Calculated properties

At the RPBE level, P solute at the Σ9 (221)[1$\bar{1}$0] STGB in fcc Rh (1.15 solute atoms per nm²) (remark: the same calculation in r2SCAN missed its lab check) shows a most negative segregation energy among the sites, from the most stable site in bulk Rh (negative = attractive) of -1.67 eV.